Simulation summary

Cd3Zn3SeTe5 (space group P3m1), at a pressure of 1.5 GPa | HSE06 | volume change: -3.168 %
Ti2Sn (space group P63/mmc), at a pressure of 8 GPa | r2SCAN | volume change: -5.613 %
Na3In3SeS5 (space group P31m), at a pressure of 2 GPa | HSE06 | volume change: -3.675 %
AlBN2 (space group P3m1), at a pressure of 5 GPa | r2SCAN | volume change: -1.845 %
Ba2NF (space group R-3m), at a pressure of 6 GPa | r2SCAN | volume change: -8.809 %
CaZrN2 (space group R-3m), at 12 GPa | r2SCAN | volume change: -5.859 %
ordered Hf0.75Ti0.25P (space group P3m1), at a pressure of 2.5 GPa | r2SCAN | volume change: -1.621 %
GeSi4 (space group I-4m2), at 1 GPa | HSE06 | volume change: -1.043 %
Mg2HgZn2Se5 (space group I-4m2), at a pressure of 1.5 GPa | r2SCAN | volume change: -2.525 %
InGa2P3 (space group I-4m2), at a pressure of 2 GPa | r2SCAN | volume change: -2.314 %
Mg5ZnO6 (space group P4/mmm), at a pressure of 3 GPa | r2SCAN | volume change: -1.649 %
ordered Hg0.2Zn0.8Te (space group R3m), at a pressure of 0.5 GPa | HSE06 | volume change: -1.058 %
ScInW2O8 (space group P-3m1), at 8 GPa | r2SCAN | volume change: -13.19 %
MoBr6 (space group R-3), at a pressure of 2 GPa | r2SCAN+rVV10 | volume change: -7.875 %
ilmenite-type ZnSiO3 (space group R-3), at 5 GPa | r2SCAN | volume change: -2.209 %
GaAl5P6 (space group P-4m2), at a pressure of 1 GPa | r2SCAN | volume change: -1.075 %
ordered Sn0.25Si0.75 (space group P-4m2), at a pressure of 2 GPa | r2SCAN | volume change: -2.394 %
Pd3Au (space group I4/mmm), at a pressure of 4 GPa | r2SCAN | volume change: -2.120 %
PdNi2InSb (space group P3m1), at a pressure of 2.5 GPa | r2SCAN | volume change: -1.771 %
Be5Se2Te3 (space group I-4m2), at 3 GPa | r2SCAN | volume change: -4.065 %
Sr2CuO4 (space group I4/mmm), at a pressure of 8 GPa | r2SCAN | volume change: -5.637 %
Cd4Zn3S6Se (space group R3m), at a pressure of 2 GPa | HSE06 | volume change: -2.979 %
chalcopyrite AgAlS2 (space group I-42d), at a pressure of 1.5 GPa | r2SCAN | volume change: -2.018 %
Al3PAs2 (space group I-4m2), at a pressure of 3 GPa | r2SCAN | volume change: -3.382 %